Simulation summary

When SrLaAgAu (Amm2, #38) is calculated with r²SCAN, the electronic density of states at the Fermi level N(E_F) is 0.74 per eV per atom.
When ZrNbTe4 (P2/m) is calculated with r²SCAN+rVV10, the electronic density of states at the Fermi level N(E_F) is 0.54 per eV per atom.